DFT results

orthorhombic TiVF7 (space group Imma); r²SCAN+U; magnetic moment: 0.00 μB/atom
Sc3Ni4Al2Si2 (space group Immm); DFT-PBE; magnetic moment: 0.00 μB/atom
AgGaTe2 (space group P-4m2); r²SCAN+rVV10; magnetic moment: 0.00 μB/atom
cubic manganese silicide (space group Pm-3m); DFT-PBE; magnetic moment: 0.00 μB/atom [experiment: MnSi (B20, P213): saturation moment per atom 0.2 μB (spontaneous moment per Mn; helimagnetic in zero field)]
PdPtI8 (space group I41); r²SCAN+rVV10; magnetic moment: 0.00 μB/atom
monoclinic MnCrIr2O5F3 (space group P21/c); r²SCAN+U; magnetic moment: 0.00 μB/atom
monoclinic RbFe4S5 (space group C2/m); DFT-r2SCAN; magnetic moment: 0.00 μB/atom
monoclinic niobium(IV) oxide (space group P21/c); DFT-r2SCAN; magnetic moment: 0.00 μB/atom
monoclinic Cs4PbSn3 (space group Cc); DFT-r2SCAN; magnetic moment: 0.00 μB/atom
orthorhombic SrSi2O5 (space group Pmn21); DFT-r2SCAN; magnetic moment: 0.00 μB/atom
trigonal Si2O3Cl2 (space group P321); r²SCAN+rVV10; magnetic moment: 0.00 μB/atom
orthorhombic RbCuF4 (space group Cmcm); r²SCAN+rVV10; magnetic moment: 0.00 μB/atom
monoclinic MnS3 (space group P21/m); DFT-PBE; magnetic moment: 0.00 μB/atom
zinc-blende boron nitride; DFT-r2SCAN; magnetic moment: 0.00 μB/atom
KNi2NbO6 (space group P312); r²SCAN+rVV10; magnetic moment: 0.00 μB/atom
triclinic TlAlF4·H2O (space group P-1); DFT-r2SCAN; magnetic moment: 0.00 μB/atom
tetragonal ReSiO4 (space group I41md); DFT-r2SCAN; magnetic moment: 0.00 μB/atom
tetragonal Cs5Pt4Tl (space group I4mm); DFT-r2SCAN; magnetic moment: 0.00 μB/atom
orthorhombic Cs2NiP2 (space group Cmcm); DFT-PBE; magnetic moment: 0.00 μB/atom
monoclinic MnO(OH)·2H2O (space group P21); r²SCAN+rVV10; magnetic moment: 0.00 μB/atom
Cs2KFeF6 (space group Fm-3m); DFT-HSE06; magnetic moment: 0.50 μB/atom
hexagonal CsZn2F5 (space group P-62m); DFT-PBE; magnetic moment: 0.00 μB/atom
rhombohedral CsCuCl2 (space group R-3m); r²SCAN+rVV10; magnetic moment: 0.00 μB/atom
monoclinic titanium(III) borate (space group C2/c); r²SCAN+U (remark: the magnetic order is undecided); magnetic moment: 0.20 μB/atom